single-silanol-terminated (101) surface of α-cristobalite SiO2 with a hydroxyl density of 4.9 nm⁻², etch step (*O)3SiF + HF(g) + H2O(g) → (*O)2SiF2 + *OH + H2O(g) (HF breaking the Si-O back bond, with H2O as the proton's relay; biaxially strained by +2%), 1.70 nm² cell by transition-state theory on r²SCAN+rVV10 (remark: this method missed its lab check on barriers; a higher saddle may lie on the way; a lower path may exist) => base-10 logarithm of the first-order rate constant in s⁻¹ for reaction of the adsorbed reactant at 25 °C -7.9, base-10 logarithm of the first-order rate constant in s⁻¹ for reaction of the adsorbed reactant at 250 °C 0.2, base-10 logarithm of the first-order rate constant in s⁻¹ for reaction of the adsorbed reactant at 600 °C 4.5